Within PBE, the (110) facet of B1 BaS (film 20.2 angstroms in thickness) is found to have a surface energy σ of 0.68 J/m².